TiPBr [P3m1, trigonal] | GW (G0W0 from PBE) | calculated min. direct gap: 1.918 eV
CdP4 [P21/c] | DFT-LDA | formation energy from the elements: -0.1 eV/atom
sodium niobium oxide [Amm2, orthorhombic], -2% axial strain in the [010] direction | WC | electron effective mass: 0.48 mₑ
CdMg3SSe3 [R3m, rhombohedral] | DFT-LDA | formation energy from the elements: -1.1 eV/atom